Co1 Rh1 Ti1 Zn1 (F-43m), (110) surface plane, 10.4 Å thick by HISS => work function 4.30 eV
As1 Co1 Hf1 Zr1, slab model of the (100) surface, thickness ≈ 10 Å, indices referred to the ordered cell, Sb substituted for the outermost As by DFT-HSE06 => work function 4.14 eV
Ag1 Ga2 La8 (C2/m), (100) surface plane, 18.1 Å thick by DFT-r2SCAN => work function 2.86 eV
TiAgAl2 (I-4m2), (100) surface, 7.8 Å film by HLE17 => work function 4.49 eV
MoCr2 (P63/mmc), (10-10) surface, 4.1 Å film by DFT-r2SCAN => work function 4.45 eV
Fe2 Ni1 W1 (I-4m2), (100) surface plane, 7.2 Å thick by DFT-r2SCAN => work function 4.65 eV
Pd2 Ta1, slab model of the (001) surface, ~12 Å thick, outermost Pd replaced by Ag by DFT-r2SCAN => work function 4.39 eV
In1 Nb1 Ta1 (I4mm), (100) surface plane, 5.2 Å thick by N12 => work function 3.22 eV
L12 TaRh3, (111) surface plane, 8.9 Å thick by DFT-PBEsol => work function 5.04 eV
Cu1 La2 Mg4 Pt1 (Amm2), (010) surface plane, 10.8 Å thick by optB86b-vdW => work function 3.41 eV
Ir2Co, (110) film, about 9 Å thick ({100} on the underlying cubic axes), with Rh for the outermost Co by DFT-HSE06 (remark: doubtful) => work function 5.36 eV
Mo4 Nb1 W1 (Cmm2), (010) surface plane, 4.5 Å thick by DFT-r2SCAN => work function 4.51 eV